DFT results

1. bare Co(0001), surface Co atom (bonded to 9 Co, and to Cl of the adsorbate; level with the adsorbate-free surface's top heavy atom; one of 6 alike) beside reacted SOCl2 (split into S (on Co), O (on Co) and 2 × Cl (on Co)), coverage 1.19 per nm²: PBEsol ΔSCF on r2SCAN+rVV10 geometries (remark: its calibration, in a metal, may not carry over; other products may be lower; about the mean of a spin-split line) Co 2p3/2 BE (vs. E_F, one-point calibration to experiment) 778.17 eV